Relaxed structures from a DFT study of C on Si's site next to interstitial H in SiC (F-43m); 3C polytype

They can include metastable forms, forms that only their symmetry keeps from distorting, and reference structures, such as a clean host or a free molecule. Many lattices were held, and may come from another functional. Learned potentials proposed many of the starting structures, and made any amorphous part.

A supercell with the defect (109 C, 1 H and 107 Si atoms, charge +1), relaxed in r2SCAN:
217
Lattice="0 13.0701 0 -13.0701 0 0 0 0 13.0701" pbc="T T T"
Si -10.895 2.178 0.004
Si -6.537 2.172 0.007
Si -2.179 2.184 0
Si -8.72 4.355 0.007
Si -0.005 4.36 0
Si -10.896 6.536 0.005
Si -8.708 8.713 0
Si -6.532 10.887 0
Si -8.714 13.067 0.004
Si -4.355 13.065 0.005
C -11.984 1.091 1.093
C -7.625 1.085 1.096
C -3.269 1.101 1.096
C -9.807 3.267 1.096
C -5.444 3.271 1.089
C -1.095 3.275 1.095
C -11.987 5.448 1.095
C -7.621 5.447 1.089
C -3.265 5.45 1.084
C -9.791 7.623 1.096
C -5.442 7.627 1.084
C -1.084 7.627 1.079
C -11.977 9.802 1.085
C -7.617 9.797 1.095
C -3.264 9.808 1.079
C -9.801 11.978 1.093
C -5.444 11.975 1.095
C -1.09 11.985 1.085
Si -10.889 0.002 2.178
Si -6.532 0 2.183
Si -2.176 0.011 2.176
Si -8.714 2.178 2.182
Si -4.359 2.196 2.191
Si -0.002 2.184 2.18
Si -10.892 4.36 2.183
Si -6.536 4.356 2.172
Si -2.184 4.366 2.181
Si -13.067 6.546 2.175
Si -8.695 6.533 2.191
Si -4.35 6.542 2.161
Si -10.88 8.716 2.176
Si -6.526 8.708 2.181
Si -2.161 8.73 2.152
Si -13.062 10.9 2.17
Si -8.707 10.89 2.18
Si -4.346 10.895 2.175
C -3.249 7.642 3.24
C -9.802 1.09 3.272
C -5.444 1.097 3.271
C -1.095 1.103 3.273
C -11.987 3.275 3.273
C -7.62 3.272 3.268
C -3.274 3.311 3.303
C -9.795 5.448 3.271
C -5.439 5.452 3.252
C -1.098 5.455 3.276
C -11.971 7.627 3.262
C -7.581 7.617 3.303
C -9.789 9.797 3.273
C -5.437 9.794 3.276
C -1.081 9.811 3.259
C -11.977 11.985 3.268
C -7.617 11.975 3.273
C -3.264 11.991 3.262
Si -2.147 6.595 4.326
Si -13.044 8.73 4.34
Si -4.297 8.745 4.325
Si -2.161 10.918 4.34
Si -13.067 0.011 4.354
Si -8.708 0 4.357
Si -4.354 0.008 4.356
Si -10.892 2.184 4.357
Si -6.532 2.185 4.357
Si -2.186 2.196 4.365
Si -8.706 4.359 4.357
Si -4.383 4.418 4.383
Si -0.003 4.366 4.362
Si -10.883 6.538 4.356
Si -6.474 6.509 4.383
Si -8.696 8.705 4.365
Si -10.88 10.895 4.354
Si -6.526 10.889 4.362
C -11.987 1.101 5.447
C -7.622 1.093 5.447
C -3.27 1.098 5.448
C -9.799 3.27 5.447
C -11.976 5.45 5.443
C -9.794 7.622 5.448
C -1.062 7.642 5.428
C -11.971 9.808 5.443
C -3.249 9.83 5.428
C -9.791 11.975 5.447
C -5.442 11.986 5.443
C -1.084 11.991 5.443
C -5.446 3.287 5.459
C -1.124 3.311 5.453
C -7.605 5.445 5.459
C -3.355 5.656 5.534
C -5.236 7.536 5.534
C -7.581 9.767 5.453
C -4.049 6.843 6.228
Si -6.534 0.004 6.535
Si -2.177 0.008 6.532
Si -8.73 2.162 6.539
Si -4.359 2.185 6.538
Si -0.013 2.196 6.537
Si -10.888 4.358 6.535
Si -13.053 6.542 6.528
Si -8.707 6.532 6.538
Si -10.883 8.715 6.532
Si -2.147 8.745 6.475
Si -13.067 10.895 6.524
Si -8.695 10.879 6.537
Si -4.35 10.909 6.528
Si -10.896 13.065 6.534
Si -6.585 4.307 6.562
Si -2.204 4.418 6.561
Si -6.474 8.687 6.561
H -4.968 5.923 7.147
C -3.355 7.536 7.414
C -9.815 1.077 7.626
C -5.447 1.093 7.626
C -1.093 1.097 7.622
C -7.661 3.231 7.642
C -11.981 3.271 7.623
C -3.281 3.287 7.625
C -9.799 5.444 7.626
C -1.073 5.452 7.618
C -11.976 7.627 7.62
C -7.605 7.611 7.625
C -9.795 9.799 7.622
C -5.439 9.819 7.618
C -1.098 9.794 7.616
C -11.987 11.975 7.622
C -7.621 11.981 7.623
C -3.265 11.986 7.62
C -5.598 5.294 7.776
Si -4.356 0.004 8.712
Si -0.004 0 8.71
Si -10.899 2.172 8.715
Si -6.548 2.161 8.727
Si -2.179 2.185 8.711
Si -8.731 4.343 8.727
Si -13.063 4.356 8.714
Si -10.888 6.535 8.712
Si -2.204 6.509 8.652
Si -8.706 8.713 8.711
Si -4.383 8.687 8.652
Si -0.002 8.708 8.704
Si -10.892 10.887 8.71
Si -6.536 10.898 8.714
Si -2.183 10.889 8.704
Si -8.72 13.063 8.715
Si -4.383 4.307 8.763
Si -6.585 6.509 8.763
C -11.988 1.085 9.803
C -7.633 1.075 9.812
C -3.269 1.093 9.8
C -5.463 3.231 9.839
C -9.816 3.258 9.812
C -1.09 3.272 9.798
C -11.981 5.447 9.8
C -7.661 5.428 9.839
C -3.281 5.445 9.783
C -9.799 7.623 9.8
C -5.446 7.611 9.783
C -1.124 7.618 9.759
C -11.986 9.797 9.796
C -7.62 9.802 9.798
C -3.274 9.767 9.759
C -9.807 11.974 9.803
C -5.444 11.981 9.8
C -1.095 11.975 9.795
Si -2.179 0 10.886
Si -8.721 2.171 10.899
Si -4.361 2.162 10.909
Si -0.003 2.178 10.892
Si -6.548 4.343 10.91
Si -10.899 4.355 10.898
Si -2.179 4.359 10.885
Si -8.73 6.531 10.909
Si -4.359 6.532 10.885
Si -0.013 6.533 10.874
Si -10.892 8.713 10.886
Si -6.532 8.713 10.885
Si -2.186 8.705 10.874
Si -8.714 10.889 10.892
Si -4.359 10.879 10.874
Si -0.002 10.89 10.886
Si -10.895 13.067 10.892
Si -6.537 13.063 10.898
C -9.808 1.084 11.987
C -5.448 1.077 11.994
C -1.093 1.09 11.98
C -11.988 3.267 11.985
C -7.633 3.258 11.995
C -3.269 3.27 11.977
C -9.815 5.444 11.994
C -5.447 5.444 11.977
C -1.093 5.448 11.974
C -11.987 7.623 11.969
C -7.622 7.623 11.977
C -3.27 7.622 11.972
C -9.802 9.799 11.98
C -5.444 9.799 11.974
C -1.095 9.797 11.967
C -11.984 11.978 11.979
C -7.625 11.974 11.985
C -3.269 11.975 11.969
Si 0 0.002 13.068
Si -4.356 4.358 13.066
Si -6.534 6.535 13.066
Si -2.177 6.538 13.062
Si -13.067 8.716 13.059
Si -4.354 8.715 13.062
Si -10.889 10.892 13.068
Si -2.176 10.895 13.059

A supercell with the defect (46 C, 1 H and 44 Si atoms, charge +1), relaxed in r2SCAN:
91
Lattice="6.535 6.535 -4.3567 -6.535 4.3567 -6.535 -6.535 4.3567 6.535" pbc="T T T"
C -1.12 9.776 -9.79
Si -2.182 10.909 -8.71
C -1.071 7.627 -7.629
C -3.264 9.821 -7.629
C 1.079 9.775 -7.588
C -4.053 6.84 -6.84
Si -2.156 8.736 -6.584
Si 2.183 8.696 -6.524
Si -4.362 10.909 -6.539
Si -0.014 10.888 -6.524
H -4.965 5.928 -5.916
C -3.36 7.53 -5.648
C -1.068 5.443 -5.443
C 1.094 7.612 -5.437
C -5.448 9.819 -5.445
C -1.107 9.786 -5.44
C -3.282 11.989 -5.438
C -5.444 14.179 -5.435
C -5.594 5.298 -5.29
Si -2.201 6.504 -4.411
Si 2.193 6.538 -4.352
Si -4.385 8.687 -4.412
Si -0.003 8.702 -4.36
Si -6.535 10.909 -4.356
Si -2.192 10.889 -4.362
Si -4.372 4.314 -4.304
Si -6.581 6.518 -4.305
Si -4.356 13.081 -4.349
C -3.269 5.441 -3.276
C 1.098 5.437 -3.26
C -5.448 7.616 -3.278
C -1.118 7.609 -3.302
C 3.272 7.643 -3.262
C -7.631 9.809 -3.262
C -3.274 9.765 -3.306
C 1.084 9.804 -3.277
C -5.442 11.987 -3.268
C -1.048 3.262 -3.238
C -7.662 5.449 -3.226
Si -2.162 4.35 -2.177
Si 2.232 4.381 -2.205
Si -4.356 6.532 -2.182
Si -0.004 6.529 -2.191
Si -8.739 6.553 -2.156
Si -6.535 8.722 -2.179
Si -2.182 8.701 -2.193
Si 2.175 8.737 -2.172
Si -8.689 10.943 -2.205
Si -4.352 10.879 -2.197
Si -0.006 10.891 -2.194
Si -6.525 13.069 -2.176
C -1.073 1.092 -1.08
C -3.264 3.268 -1.095
C -1.048 5.411 -1.089
C -5.461 5.454 -1.092
C -3.256 7.611 -1.094
C 1.084 7.633 -1.103
C -7.66 7.668 -1.086
C -5.437 9.8 -1.097
C -1.091 9.801 -1.104
C -3.262 11.976 -1.101
C 1.295 3.176 -0.998
C -9.894 10.009 -0.997
Si -2.171 2.186 -0.001
Si 0.058 4.332 0.026
Si -4.361 4.359 -0.009
Si -2.157 6.521 -0.006
Si -6.552 6.552 -0.004
Si -4.345 8.711 -0.007
Si 0.005 8.724 -0.011
Si -8.736 8.774 0.029
Si -6.516 10.887 -0.001
Si -2.169 10.896 -0.011
C -1.074 3.261 1.094
C -7.632 5.448 1.08
C -3.261 5.444 1.079
C -9.804 7.643 1.1
C -5.442 7.626 1.08
C -1.08 7.629 1.079
C -3.26 9.81 1.082
Si -2.178 4.365 2.177
Si -8.696 6.537 2.186
Si -4.354 6.533 2.158
Si -6.518 8.705 2.182
Si -2.179 8.712 2.159
Si -0.043 10.851 2.2
C -5.446 5.448 3.246
C -3.262 7.628 3.242
C -3.274 3.31 3.298
Si -4.384 4.419 4.379
Si -6.476 6.509 4.38

A supercell with the defect (46 C, 1 H and 44 Si atoms, charge +1), relaxed in HSE06:
91
Lattice="6.535 6.535 -4.3567 -6.535 4.3567 -6.535 -6.535 4.3567 6.535" pbc="T T T"
C -1.121 9.774 -9.789
Si -2.182 10.909 -8.71
C -1.07 7.627 -7.629
C -3.264 9.822 -7.63
C 1.079 9.774 -7.586
C -4.045 6.847 -6.848
Si -2.155 8.736 -6.585
Si 2.183 8.695 -6.524
Si -4.362 10.91 -6.539
Si -0.014 10.888 -6.524
H -4.971 5.924 -5.91
C -3.364 7.526 -5.654
C -1.067 5.444 -5.443
C 1.094 7.612 -5.436
C -5.448 9.819 -5.446
C -1.108 9.785 -5.44
C -3.283 11.989 -5.438
C -5.444 14.18 -5.435
C -5.596 5.296 -5.287
Si -2.202 6.504 -4.413
Si 2.193 6.538 -4.351
Si -4.385 8.686 -4.415
Si -0.003 8.702 -4.359
Si -6.535 10.909 -4.356
Si -2.192 10.889 -4.362
Si -4.374 4.312 -4.302
Si -6.583 6.516 -4.303
Si -4.356 13.082 -4.349
C -3.269 5.441 -3.276
C 1.098 5.436 -3.259
C -5.448 7.616 -3.279
C -1.119 7.609 -3.303
C 3.272 7.643 -3.261
C -7.631 9.809 -3.262
C -3.274 9.763 -3.307
C 1.084 9.804 -3.277
C -5.442 11.986 -3.268
C -1.046 3.262 -3.237
C -7.664 5.449 -3.224
Si -2.162 4.35 -2.177
Si 2.233 4.381 -2.206
Si -4.356 6.532 -2.182
Si -0.004 6.529 -2.191
Si -8.74 6.554 -2.155
Si -6.534 8.721 -2.179
Si -2.182 8.701 -2.193
Si 2.175 8.738 -2.172
Si -8.689 10.945 -2.206
Si -4.351 10.879 -2.197
Si -0.006 10.891 -2.194
Si -6.525 13.069 -2.176
C -1.072 1.092 -1.08
C -3.264 3.268 -1.095
C -1.047 5.409 -1.089
C -5.462 5.454 -1.092
C -3.255 7.61 -1.094
C 1.084 7.633 -1.103
C -7.661 7.669 -1.086
C -5.436 9.799 -1.097
C -1.091 9.801 -1.104
C -3.262 11.976 -1.102
C 1.301 3.172 -0.994
C -9.898 10.014 -0.994
Si -2.171 2.186 -0.001
Si 0.06 4.33 0.026
Si -4.361 4.359 -0.01
Si -2.156 6.521 -0.007
Si -6.553 6.553 -0.004
Si -4.345 8.711 -0.008
Si 0.005 8.725 -0.011
Si -8.737 8.777 0.029
Si -6.515 10.887 -0.001
Si -2.168 10.896 -0.011
C -1.073 3.261 1.094
C -7.632 5.448 1.079
C -3.261 5.443 1.078
C -9.804 7.644 1.101
C -5.442 7.627 1.08
C -1.08 7.629 1.079
C -3.259 9.811 1.083
Si -2.178 4.365 2.176
Si -8.696 6.537 2.186
Si -4.354 6.533 2.157
Si -6.518 8.705 2.182
Si -2.179 8.712 2.159
Si -0.045 10.85 2.201
C -5.446 5.448 3.245
C -3.263 7.627 3.241
C -3.274 3.312 3.299
Si -4.384 4.421 4.38
Si -6.474 6.509 4.38

A supercell with the defect (46 C, 1 H and 44 Si atoms, charge +1), relaxed in PBEsol:
91
Lattice="6.535 6.535 -4.3567 -6.535 4.3567 -6.535 -6.535 4.3567 6.535" pbc="T T T"
C -1.122 9.773 -9.788
Si -2.182 10.909 -8.71
C -1.071 7.625 -7.627
C -3.266 9.82 -7.627
C 1.079 9.774 -7.586
C -4.051 6.841 -6.842
Si -2.157 8.734 -6.582
Si 2.184 8.694 -6.524
Si -4.364 10.91 -6.539
Si -0.015 10.887 -6.525
H -4.958 5.935 -5.925
C -3.367 7.524 -5.653
C -1.067 5.444 -5.443
C 1.095 7.612 -5.435
C -5.448 9.819 -5.445
C -1.108 9.785 -5.438
C -3.284 11.989 -5.438
C -5.442 14.18 -5.435
C -5.594 5.298 -5.29
Si -2.204 6.508 -4.414
Si -4.381 8.684 -4.416
Si -0.003 8.702 -4.359
Si -6.535 10.909 -4.356
Si -2.192 10.889 -4.361
Si -4.372 4.314 -4.303
Si -6.581 6.518 -4.304
Si 2.194 6.538 -4.35
Si -4.356 13.082 -4.348
C -3.268 5.442 -3.276
C 1.097 5.436 -3.26
C -5.447 7.617 -3.279
C -1.12 7.609 -3.304
C 3.272 7.644 -3.26
C -7.631 9.808 -3.262
C -3.274 9.763 -3.307
C 1.084 9.804 -3.278
C -5.442 11.986 -3.267
C -1.046 3.262 -3.236
C -7.664 5.449 -3.224
Si -2.162 4.351 -2.178
Si 2.23 4.38 -2.204
Si -4.356 6.532 -2.182
Si -0.006 6.53 -2.192
Si -8.74 6.554 -2.155
Si -6.533 8.721 -2.18
Si -2.182 8.701 -2.193
Si 2.176 8.739 -2.171
Si -8.691 10.941 -2.204
Si -4.351 10.878 -2.198
Si -0.007 10.891 -2.194
Si -6.525 13.069 -2.175
C -1.073 1.093 -1.081
C -3.264 3.269 -1.096
C -1.046 5.409 -1.089
C -5.463 5.455 -1.092
C -3.255 7.61 -1.094
C 1.083 7.633 -1.104
C -7.661 7.67 -1.087
C -5.435 9.799 -1.097
C -1.091 9.801 -1.104
C -3.262 11.976 -1.103
C 1.3 3.17 -0.992
C -9.9 10.013 -0.991
Si -2.171 2.187 -0.002
Si 0.061 4.329 0.023
Si -4.361 4.359 -0.01
Si -2.155 6.52 -0.007
Si -6.554 6.554 -0.005
Si -4.344 8.711 -0.007
Si 0.006 8.725 -0.011
Si -8.739 8.778 0.026
Si -6.515 10.886 0
Si -2.168 10.897 -0.011
C -1.073 3.262 1.093
C -7.632 5.449 1.079
C -3.261 5.443 1.077
C -9.802 7.643 1.1
C -5.442 7.627 1.079
C -1.079 7.63 1.079
C -3.259 9.811 1.083
Si -2.178 4.364 2.175
Si -8.695 6.538 2.186
Si -4.355 6.532 2.157
Si -6.519 8.705 2.182
Si -2.18 8.71 2.159
Si -0.044 10.851 2.2
C -5.446 5.448 3.245
C -3.265 7.625 3.242
C -3.274 3.312 3.299
Si -4.38 4.423 4.382
Si -6.473 6.512 4.382

A supercell with the defect (46 C, 1 H and 44 Si atoms, charge +1), relaxed in RPBE:
91
Lattice="6.535 6.535 -4.3567 -6.535 4.3567 -6.535 -6.535 4.3567 6.535" pbc="T T T"
C -1.122 9.773 -9.788
Si -2.182 10.909 -8.71
C -1.071 7.625 -7.627
C -3.266 9.82 -7.627
C 1.078 9.774 -7.586
C -4.052 6.84 -6.84
Si -2.157 8.735 -6.581
Si 2.184 8.695 -6.524
Si -4.363 10.91 -6.539
Si -0.014 10.887 -6.524
H -4.961 5.932 -5.921
C -3.364 7.527 -5.648
C -1.068 5.444 -5.443
C 1.095 7.612 -5.436
C -5.448 9.819 -5.445
C -1.107 9.786 -5.438
C -3.283 11.989 -5.438
C -5.442 14.18 -5.436
C -5.592 5.299 -5.291
Si -2.203 6.508 -4.413
Si 2.194 6.537 -4.35
Si -4.381 8.685 -4.414
Si -0.002 8.702 -4.359
Si -6.535 10.908 -4.356
Si -2.192 10.89 -4.361
Si -4.371 4.313 -4.303
Si -6.582 6.519 -4.304
Si -4.356 13.082 -4.348
C -3.268 5.443 -3.276
C 1.097 5.437 -3.26
C -5.447 7.617 -3.279
C -1.12 7.609 -3.303
C 3.272 7.644 -3.261
C -7.631 9.808 -3.262
C -3.274 9.763 -3.306
C 1.084 9.804 -3.278
C -5.442 11.986 -3.267
C -1.047 3.262 -3.237
C -7.663 5.449 -3.224
Si -2.162 4.351 -2.178
Si 2.229 4.38 -2.204
Si -4.356 6.532 -2.182
Si -0.006 6.53 -2.192
Si -8.739 6.554 -2.155
Si -6.533 8.721 -2.18
Si -2.182 8.701 -2.192
Si 2.176 8.739 -2.171
Si -8.69 10.94 -2.204
Si -4.351 10.878 -2.198
Si -0.007 10.891 -2.194
Si -6.525 13.068 -2.176
C -1.073 1.093 -1.081
C -3.264 3.269 -1.095
C -1.047 5.409 -1.089
C -5.462 5.455 -1.092
C -3.255 7.61 -1.094
C 1.084 7.633 -1.104
C -7.661 7.67 -1.087
C -5.435 9.799 -1.097
C -1.091 9.801 -1.104
C -3.262 11.976 -1.102
C 1.295 3.172 -0.995
C -9.897 10.008 -0.994
Si -2.171 2.187 -0.002
Si 0.06 4.33 0.022
Si -4.361 4.359 -0.01
Si -2.156 6.52 -0.007
Si -6.554 6.554 -0.005
Si -4.344 8.711 -0.007
Si 0.006 8.725 -0.011
Si -8.738 8.776 0.026
Si -6.515 10.886 -0.001
Si -2.168 10.897 -0.011
C -1.073 3.262 1.093
C -7.632 5.449 1.079
C -3.261 5.443 1.077
C -9.802 7.643 1.1
C -5.442 7.627 1.079
C -1.08 7.629 1.079
C -3.259 9.811 1.083
Si -2.178 4.364 2.175
Si -8.695 6.539 2.186
Si -4.355 6.532 2.157
Si -6.519 8.705 2.181
Si -2.18 8.71 2.159
Si -0.045 10.85 2.199
C -5.446 5.448 3.245
C -3.265 7.625 3.242
C -3.274 3.311 3.298
Si -4.38 4.421 4.381
Si -6.474 6.512 4.381
